Computed values

formula; case; functional; remark; intrinsic-atomic-orbital (IAO) charge of O (ground state) [e]
Al₂O₃ layer on the (0001) surface of Al₀.₂₅Ga₀.₇₅N; "O atom (bonded to 3 Al at 1.74 to 1.85 Å; 2.9 Å from the defect's centre; 1.3 Å into the amorphous Al2O3 from the interface at the N face (000-1) of Al0.25Ga0.75N) at an N dangling bond (backed by two Ga and one Al) with S in place of the N (charge 0; 0.6 Å into the Al0.25Ga0.75N from the interface at the N face (000-1) of Al0.25Ga0.75N) in a stack"; HSE06 hybrid DFT; "one small model of the interface; the glass has partly ordered"; -0.90
HfO2/SiO2 on Si0.75Ge0.25(001) strained to Si; "O atom (bonded to 2 Si at 1.64 Å with an angle of 138°; 2.5 Å from the defect's centre; 0.1 Å into the Si0.75Ge0.25 from the Si0.75Ge0.25/SiO2 interface at the channel's lower face) at interstitial H (charge 0; spin moment 1 μB; 1.4 Å into the amorphous SiO2 from the Si0.75Ge0.25/SiO2 interface at the channel's lower face) in a stack"; HSE06 hybrid DFT; "one small model of the interface; the alloy is an ordered stand-in"; -0.90
amorphous HfO2 on amorphous InGaZn4O7; "O atom (bonded to 1 H at 0.98 Å, 1 Ga at 1.99 Å and 1 In at 2.20 Å; bonded to the added H; 5.3 Å into the amorphous InGaZn4O7 from the interface) at Al on Zn's site with added H (charge +2; 3.6 Å into the amorphous InGaZn4O7 from the interface) in a stack"; HSE06 hybrid DFT; one small model of the interface; -0.79
Al₂O₃ layer on the (0001) surface of GaN; "O atom (bonded to 2 Al at 1.75 to 1.85 Å and 1 Ga at 1.96 Å; 3.9 Å from the defect's centre; 1.1 Å into the amorphous Al2O3 from the interface at the Ga face (0001) of GaN) at an N vacancy (charge +3; 1.5 Å into the GaN from the interface at the Ga face (0001) of GaN) in a stack"; HSE06 hybrid DFT; "one small model of the interface; the glass has partly ordered; includes a wider rearrangement of the stack; atoms move off their sites"; -0.85